DFT results

At the ωB97X-D3(BJ) level, the prereaction complex for gas-phase formation of BBr(OH)2 and HBr from BBr2OH and H2O by protonolysis (S = 0) shows a B-Br distance (bond that the reaction breaks) of 1.94 Å, a B-Br Mayer bond order (bond that the reaction breaks) of 1.20, a H-O distance (bond that the reaction breaks) of 0.97 Å, a H-O Mayer bond order (bond that the reaction breaks) of 0.97, a B-O distance (bond that the reaction forms) of 3.41 Å and a B-O Mayer bond order (bond that the reaction forms) of 0.00.